Calculated properties

At the r²SCAN+rVV10 level, monoclinic RbGaSe3 (No. 14) shows a shear modulus of 6 GPa and a Young's modulus of 15 GPa.

According to DFT-HSE06, K2Nb4Mo2O17 (P-3m1) has a volume of 15.6 Å³ per atom.